Simulation summary

Crystal, Space group, System, Method, Result
MgO, Fm-3m, +0.8% uniaxial strain along [110], r2SCAN, minimum optical phonon frequency ω_min at the Γ point (imaginary modes negative) 386.6 1/cm
1T-niobium(IV) telluride, -, -1.5% [1-100] uniaxial strain, rVV10, minimum optical phonon frequency ω_min at the Γ point (imaginary modes negative) 103.4 1/cm
CdPbSTe, R3m, -, PET-MAD-S 1.6 (machine-learned potential), minimum optical phonon frequency ω_min at the Γ point (imaginary modes negative) 38.88 1/cm
Li3PS4, I-42m, -, r²SCAN+D3(BJ), minimum optical phonon frequency ω_min at the Γ point (imaginary modes negative) 102.3 1/cm; ⟨ε∞⟩ 3.984; mean long-wavelength refractive index 1.996; optical birefringence (extraordinary minus ordinary) 0.044
NbSbP2O10, P4mm, "ε_biax = +1.6% in the (001) plane, all other strains zero", r2SCAN, minimum optical phonon frequency ω_min at the Γ point (imaginary modes negative) 11.21 1/cm; ⟨ε∞⟩ 3.748; mean long-wavelength refractive index 1.936
Hg3SnSeTe3, P4/mmm, -, r2SCAN, minimum optical phonon frequency ω_min at the Γ point (imaginary modes negative) -25.67 1/cm
Ru2CoAl4, R-3m, +2% uniaxial strain along [11-20], PET-OMat-S (machine-learned potential), minimum optical phonon frequency ω_min at the Γ point (imaginary modes negative) 83.97 1/cm
AuC2N3, Cmcm, -, HSE06+D3, minimum optical phonon frequency ω_min at the Γ point (imaginary modes negative) 11.29 1/cm